substitutional Ir at a top-layer Si site of the Si-terminated NbSi₂(101̄2) surface (iridium relaxes away from the ideal site) was studied in rev-vdW-DF2, where its height h of Ir above the top atoms of the bare surface equals 0.07 Å, its off-site relaxation distance of iridium equals 1.42 Å, its nearest Ir–Si separation equals 2.29 Å, its nearest Ir–Nb separation equals 2.60 Å, its net Bader charge of Ir equals -1.49 e and its maximum displacement of the host atoms equals 0.42 Å.